According to r²SCAN+rVV10 with HSE06 band edges, cubic C(110) with an orthorhombic Sb2S3(100) overlayer has a barrier height for holes going from the film to the substrate of 0.676 eV and a barrier height for electrons going from the substrate to the film of -2.84 eV.

At the a dielectric-dependent hybrid with spin–orbit coupling level, β-Al0.25In0.25Ga1.5O3/β-Al1.25In0.25Ga0.5O3 grown on β-Al0.25In0.25Ga1.5O3(001) (remark: this method failed a lab check: barrier for holes) shows a barrier height for holes going from the first layer to the second layer of 0.273 eV.

At the r²SCAN+rVV10 level, tetragonal CuAlS2(101)/orthorhombic AlInN2(100) [wurtzite (11-20)] shows an ideal work of separation (W_sep) of 1.42 J/m², a shortest nearest-neighbor distance across the interface of 1.83 Å and an interface dipole potential step ΔV of 0.756 eV.

At the r²SCAN level, K on CdSe(0001) shows an energy per unit interface area of -1.90 J/m².